First-principles data

## orthorhombic MnPd₂Si (space group Cmcm)
PBEsol results
volume per atom: 14.1 Å3/atom

## Zn2Pt3 (space group R-3m)
SevenNet-0 (machine-learned potential) results
volume per atom: 15.1 Å3/atom

## Sc4Ir2CoNi (space group R-3m), 1 + 1 superlattice
r2SCAN results
volume per atom: 16.0 Å3/atom

## trigonal Ca₆Sn₂O (space group P-3m1)
PBEsol results
volume per atom: 25.6 Å3/atom